B3LYP-D4/C-PCM gives the first intermediate on the reaction path for In–O cleavage by HF₂⁻(aq) in In₂O₃ modeled as the InCl₂(H₂O)-OIn(OH)₂(H₂O) cluster (3 further explicit waters, etchant at 1 mol/L, a path on which the metal first binds the new group; at this point: with the bond whole and a new group other than water on the metal) a In-O distance (bond to the leaving group) of 2.198 Å, a In-F distance (new bond) of 2.127 Å and an angle between the new bond and the bond to the leaving group of 89 degrees. DFT-r2SCAN predicts that the F-decorated V_P near the In-terminated interface of Al₂O₃ on InP(001) (interface 1 (cation-terminated upper (001) face of InP under Al₂O₃), 2.0 Å into InP) (remark: one site in one model; includes a wider rearrangement of the stack; not checked against measurements) has a binding energy (positive if bound) relative to interstitial F 9.1 Å into the InP (Fermi level at the VBM of InP) of 1.86 eV. r2SCAN on HSE06 geometries predicts that the Ti_{Hf} defect in ferroelectric orthorhombic HfO₂ (charge +1, spin 1/2, about C1 symmetry, nucleus: Ti with 7 O at 1.89 to 2.26 Å, part of the defect, 2.14 Å from the atom with the most spin) (remark: not checked against measurements; a lower, rearranged state exists; the electron may be partly the host's own) has a quadrupole coupling eQVzz/h of ⁴⁷Ti of 30.9 MHz. DD-r2SCAN predicts that the V_{N} defect in h-BN (P6₃/mmc) (M_tot = 0 μ_B at q = +1, M_tot = 1 μ_B at q = 0) (remark: such values missed their lab check) has a vertical emission energy if radiative (electron capture at charge +1) of 2.09 eV, a vertical photoionization energy (electron release from charge 0) of 3.86 eV, a vertical emission energy if radiative (hole capture at charge 0) of 2.88 eV and a vertical photoionization energy (hole release from charge +1) of 4.64 eV. ωB97M-V/SMD//B3LYP-D4 predicts that the aqueous cleavage of the Sn-O bond of Sn(OH)3-OIn(OH)2(H2O) (a cluster model of an oxide of In, Ga, Zn or Sn, such as IGZO or ITO) by HF with H3O⁺ (3 further explicit waters, etchant at 1 mol/L, its parts already together, a path on which the metal first binds the new group) (remark: this method missed its lab check; the change with temperature is unreliable; the metal has fewer neighbors than in many solids, so may react far more easily than its film; the metal may hold too few waters; ωB97M-V's barriers on metals are below measured ones; forms with a further bridge, which can be much lower, were left out) has a log10 of the Eyring rate per bond in s⁻¹ (80 °C, 1 mol/L of preassociated etchant) of 5.4. LAK on r2SCAN geometries gives an O atom (neighbours Ga at 1.86 Å (which has 4 O), Ga at 2.08 Å (4 O), In at 2.13 Å (5 O), In at 2.47 Å (6 O); 2.46 Å from the defect) at an O vacancy (charge 0; the missing O was bonded to 1 In and 2 Ga; nearest metals In at 1.8 Å, Ga at 1.8 Å, Ga at 2.7 Å, Ga at 3.0 Å and In at 3.6 Å) in a-In-Ga-O (cation ratio In:Ga = 2:1) (remark: such values missed their lab check; a learned potential made the glass; the structure isn't a minimum in HSE06; it may ionize in a larger cell) a quadrupole coupling C_Q of ¹⁷O of 3.66 MHz and a field-gradient asymmetry η of 0.40. DFT-HSE06 predicts that a Ga vacancy near the interface of SiO2 on the polar faces of GaN (3.3 Å into the GaN from interface 1, the Ga face, (0001), of GaN against SiO2, at a site bonded to 4 N) (remark: one site in one model; a metastable level; the defect moves or rebonds away from this site; a broken-symmetry spin state; this method missed its lab check) has a transition level above valence band of GaN (+2/+1) of 1.12 eV, a transition level below conduction band of GaN (+2/+1) of 2.09 eV, a transition level above valence band of amorphous SiO2 (+2/+1) of 2.14 eV and a transition level below conduction band of amorphous SiO2 (+2/+1) of 5.33 eV. BEEF-vdW on rescaled rev-vdW-DF2 geometries gives substitutional Zr at the Si site 2.6 Å below the Si-terminated (011) surface of MnP-type RhSi (crystal axes b, a, c in order of increasing length) (remark: the same calculation in rev-vdW-DF2 missed its lab check on pure metals; reference state: a whole plane shifted sideways, so it may depend on the slab's size) a segregation energy (from the like site 4.2 Å deep, negative if this site is favored) of -1.00 eV. RPBE gives a single Pt adatom on Mo(110) under 1.5% of biaxial tension (remark: the same calculation in r2SCAN+rVV10 missed its lab check on metal adatoms) an adsorption energy from the free atom (negative if bound) of -5.725 eV. PBEsol + non-self-consistent spin-orbit coupling on rescaled r2SCAN geometries gives an isolated [101̄0] wire in vacuum, 0.64 nm in diameter, of trigonal Al₃Pd₂ (P3̄m1) (15-atom Al₉Pd₆ repeat unit, axial transport at 300 K) (remark: not checked against measurements; partly reconstructed from the ideal cut) a ballistic conductance (Fermi level shifted by -0.2 eV) of 3.75 G₀, a ballistic conductance (Fermi level shifted by -0.1 eV) of 3.45 G₀, a ballistic conductance (Fermi level shifted by +0.1 eV) of 2.95 G₀ and a ballistic conductance (Fermi level shifted by +0.2 eV) of 1.61 G₀. rev-vdW-DF2 predicts that Ni(dmap)2 adsorbed on Al/Ni-terminated NiAl(110) precovered with 4.9 Al(CH3) per nm² (1.64 nm² cell, dmap: 1-dimethylamino-2-propoxide) (remark: the layer rearranges into a higher form than its reference, and a lower one may exist; an adsorbed state may be short-lived) has a net Bader charge on the adsorbate of -0.19 e, a work function change on adsorption of -0.48 eV and a highest harmonic wavenumber of the adsorbate of 3072 cm-1. r2SCAN + transition-state theory with a kT/h prefactor predicts that a near-interface Ge dangling bond backed by three Ge, HfO₂ on Ge(001) (0.7 Å into the Ge from interface 2, the lower (001) face of Ge against HfO2, total charge 0, reaction: Ge-H + HF → Ge-F + H2) (remark: one path at one site in one model; an end point may not be fully relaxed; more than one step, with one saddle converged; HSE06 and r2SCAN have different tops; not checked against measurements) has a log10 of the zero-point-corrected reverse rate per second (at 125 °C) of -1.5 and a log10 of the zero-point-corrected reverse rate per second (at 400 °C) of 4.6. ωB97M-V/SMD//B3LYP-D4 with no outer waters gives the aqueous conversion of [Co(C2H3O2)3(H2O)3]⁻ (octahedral, quartet, ligand bound by 3 carboxyl O) to [Co(C2H3O2)3(H2O)]⁻ (octahedral, quartet, ligand bound by 5 carboxyl O) (balanced by liquid water; ligand, in any protonation state: acetate) (remark: not checked against measurements) a standard Gibbs energy change at 25 °C of -13.4 kJ/mol. binary-encounter-Bethe (BEB) theory on G0W0 levels//ωB97X-D3(BJ) predicts that gaseous PtMe3(NH2) (name: amidotrimethylplatinum) (remark: not checked against measurements) has a total electron-impact ionization cross section at 70 eV of 20.8 Å², a total electron-impact ionization cross section at 100 eV of 20.1 Å², a total electron-impact ionization cross section at 200 eV of 15.9 Å², a total electron-impact ionization cross section at 500 eV of 9.34 Å² and a total electron-impact ionization cross section at 1000 eV of 5.66 Å². G0W0@ωB97X-D3(BJ)//ωB97X-D3(BJ) gives gaseous Si(CF3)2 (name: bis(trifluoromethyl)silicon) a binding energy of occupied level 7 (counted from the highest, with levels of like energy grouped) of 16.2 eV, a binding energy of occupied level 8 (counted from the highest, with levels of like energy grouped) of 17.0 eV and a binding energy of occupied level 9 (counted from the highest, with levels of like energy grouped) of 19.4 eV. r2SCAN+rVV10 predicts that the band of the Si-N stretch of NH2 bonded to Si (mixed with the motion of the slab's own bonds; 4 modes per cell) at the reacting site before the step N-H* + HfCl4 → N-HfCl3* + HCl on β-Si3N4(0001) with 6.0 NH2 and 6.0 NH per nm² (1.5 nm² cell) has a mean length of the stretching bonds of 1.728 Å and a Cartesian force constant between the bond's two atoms (along the bond) of 20.2 eV/Å². PBEsol on r2SCAN geometries predicts that Ga solute in hexagonal VN (P6̄m2) (rich limits from the elemental reference phases or the onset of spontaneous vacancy formation, neglecting secondary compound phases) (remark: not checked against measurements) has an equilibrium activation energy of diffusion as an interstitial, from its most stable site (V-rich) of 7.88 eV and an equilibrium activation energy of diffusion as an interstitial, from its most stable site (N-rich) of 10.64 eV. PBEsol on HSE06 geometries gives Fe on La's site in hexagonal La2O3 (P-3m1) (charge +3, spin 2, about C1 symmetry, nucleus: La with 7 O at 2.32 to 2.79 Å, 3.44 Å from the atom with the most spin) (remark: hardly checked against measurements for such a metal; this charge is never the stable one; a lower, rearranged state exists; not a gapped ground state in this method; the isotropic part lacks core polarization) an isotropic ¹³⁹La hyperfine coupling a of 13.1 MHz and an axial ¹³⁹La hyperfine coupling b (A∥ = a + 2b) of 2.71 MHz. ωB97M-V/SMD//B3LYP-D4 with 12 explicit outer waters and a learned potential's vibrations predicts that the aqueous conversion of [Cu(C6H15NO3)(H2O)]²⁺ (trigonal bipyramidal, doublet, ligand bound by 3 alcohol OH and 1 amine N, protonated at coordinated alcohol O ×3) to [Cu(C6H15NO3)(H2O)2]²⁺ (octahedral, doublet, ligand bound by 3 alcohol OH and 1 amine N, protonated at coordinated alcohol O ×3) (balanced by liquid water; ligand, in any protonation state: triethanolamine) (remark: not checked against measurements; unsure by about 10 kJ/mol) has a standard Gibbs energy change at 25 °C of 1.0 kJ/mol. DFT-r2SCAN gives interstitially incorporated Mo in amorphous Sc₂O₃ (+3 charge state, Fermi level at the middle of the gap, averaged over supercells using the most stable site in each) (remark: not checked against measurements; a learned potential made the glass) a solution energy (against bulk Mo) of -0.50 eV and a solution energy (against a free Mo atom) of -6.12 eV. r2SCAN+rVV10 gives a Ga atom (in ClGa; bonded to Cl, and to 3 Rh of the surface) of reacted GaCl3 (split into ClGa (on Rh) and 2 × Cl (on Rh)) on clean Rh(111) (1.01 nm⁻² coverage) (remark: other products may be lower) a bond length Ga-Cl of 2.12 Å, a shortest bond length Ga-Rh (to the surface) of 2.41 Å, a longest bond length Ga-Rh (to the surface) of 2.58 Å and a height above the adsorbate-free surface's top heavy atom of 1.9 Å. PBEsol ΔSCF on r2SCAN+rVV10 geometries predicts that a C atom (in C8H24N4Ta; bonded to 3 H and N; one of 8 alike) of the adsorbed product of the step O-H* + Ta(NMe2)5 → O-Ta(NMe2)4* + HNMe2 on hydroxylated w-ZnO(0001) with a bridging OH coverage of 5.6 nm⁻² (0.92 nm⁻² coverage) (remark: its lab check passed, but had no case like this; the slab has an unscreened polarization field; the slab's own field lowers the top's lines by roughly 0.2 eV against the substrate's; the product may have lower forms) has a core-level C 1s binding energy (from the vacuum level of the adsorbate-free surface, calibrated to one measured line) of 288.32 eV. HSE06-D3(BJ) on r2SCAN+rVV10 geometries gives an antiparallel bilayer of CdI2-type ZnCl2 on GaS midway between AbbA BaC and AbbA CbA stacking (registry given bottom first, anions in caps, strained to a shared lattice constant a) (remark: not checked against measurements; sensitive to the layer spacing, which this method didn't relax) an energy relative to AbbA BaC stacking of 12.50 meV per unit cell. HSE06 on r2SCAN geometries predicts that a Zn atom (bonded to 3 O; 3.98 Å from the defect) at interstitial H (charge -1; as a hydroxyl; nearest metals Zn at 2.3 Å, Zn at 2.5 Å, Zn at 2.7 Å, In at 2.7 Å and In at 2.7 Å) in a-In-Zn-O (cation ratio In:Zn = 1:3) (remark: such values missed their lab check; a learned potential made the glass; it may ionize in a larger cell; metals trap two of the electrons, and in HSE06 such forms are almost never as stable as charge +1) has a quadrupole coupling C_Q of ⁶⁷Zn of 55.4 MHz. DFT-HSE06 predicts that Zn on Si's site near the interface of amorphous SiO2 on amorphous InGaZnO4 (0.8 Å into the amorphous SiO2 from interface 2, at a site bonded to 4 O) (remark: one site in one model; shallow levels aren't counted; includes a wider rearrangement of the stack) has a stable charge with the Fermi level at the VBM of amorphous InGaZnO4 of 0.00 e and a stable charge with the Fermi level at the CBM of amorphous InGaZnO4 of -2 e. PBE0-D3(BJ) on r2SCAN+rVV10 geometries predicts that the reaction Y-O + H2 → Y-H + H-O of one molecule with one Y-O bond in amorphous Y2O3 (at one 2.28 Å bond picked for a low product, with the attacked Y bonded to 6 O, and the leaving O to 4 Y at angles of 89°, 100° and 134° to the bond) (remark: the same calculation in r2SCAN+rVV10 missed its lab check on reaction energies; a learned potential made the glass; other bonds change too; the search is unsure in glasses with a metal; the attacked bond doesn't fully break) has a reaction energy (from the free gas and the empty glass, negative if favourable) of -0.27 eV. BEEF-vdW on rev-vdW-DF2 geometries predicts that an ordered monolayer of the aminosilane C15H35NOSi (O-H* + R-SiMe2(NMe2) → O-SiMe2R* + HNMe2, R = 11-hydroxyundecyl) on OH-terminated 4H-SiC(0001), one OH per outermost Si atom (molecular coverage 2.44 nm⁻², 1 per periodic cell) (remark: this kind of calculation missed its lab check; on the hexagonally stacked one of this polytype's two terraces; such changes were mostly too negative; the uncoated slab has two close forms, which differ in work function) has a change in work function on coating (the step in the vacuum level, with no band bending) of 0.62 eV. r2SCAN+rVV10//rev-vdW-DF2 gives the reaction 2 Ni(iPr-dad)2(g) + 3 Al(C2H5)3(g) → Ni2Al3(s) + 8 CH3CCH(g) + 9 C2H4(g) + 8 HCN(g) + 33/2 H2(g) (iPr-dad: 1,4-diisopropyl-1,4-diazabutadiene) (remark: this method missed its lab check, putting depositions too far uphill) an electronic reaction energy of 41.15 eV, a reaction free energy with each gas at 1 bar (200 °C) of 10.28 eV, a reaction free energy with each gas at 1 bar (300 °C) of 4.94 eV and a reaction free energy with each gas at 1 bar (400 °C) of -0.40 eV. DFT-r2SCAN gives the P63mc phase of GaN incorporating 1.2×10²¹ Ti atoms per cm³ in place of 2.78% of its Ga atoms (periodic array of neutral dopants, undoped r2SCAN lattice, site symmetry m, no SOC) (remark: the same calculation in HSE06 missed its lab check; another form is close in energy, and other methods may prefer it; dopant states pin the Fermi level, so the carrier count is an estimate) a calculated change in the band gap on doping (between the host-like band edges) of 0.111 eV. DFT-HSE06 predicts that a vacancy of Cd in zinc-blende CdTe (F-43m) (net spin 0 μB at charge 0 and 1 μB at charge -1) (remark: one charge is never the lowest (negative U); one vibration describes it poorly; from an extrapolated curve; such barriers missed their lab check, and real ones can be far lower) has a Marcus capture barrier (electron capture at charge 0) of 0.02 eV, a classical capture barrier from the configuration-coordinate curves (hole capture at charge -1) of 0.24 eV and a Marcus capture barrier (hole capture at charge -1) of 0.06 eV. transition-state theory on r2SCAN+rVV10 gives one Xe atom in amorphous TiSi2O6 (at one cell's bottleneck, in a ring of 2 Ti, 4 Si and 6 O atoms, centred 1.86 Å from the nearest atom of the undisturbed glass, closest contact Xe to O 2.79 Å) (remark: not checked against measurements; a learned potential made the glass; uncertain by an order of magnitude or more; a real film may be far more permeable) a log10 of the permeability in mol/(m s Pa) (that cell's, dilute gas, 25 °C) of -69.4, a log10 of the permeability in mol/(m s Pa) (that cell's, dilute gas, 200 °C) of -49.2, a log10 of the permeability in mol/(m s Pa) (that cell's, dilute gas, 400 °C) of -38.9 and a log10 of the permeability in mol/(m s Pa) (that cell's, dilute gas, 900 °C) of -28.6. rev-vdW-DF2 predicts that an adlayer of CH3O on Ir(100) (1.19 nm² cell) (remark: at best metastable in rev-vdW-DF2; a forced packing, past saturation) has a mean formation energy per adsorbate (11.8 per nm², against CH4(g), H2O(g) and H2(g)) of 1.68 eV.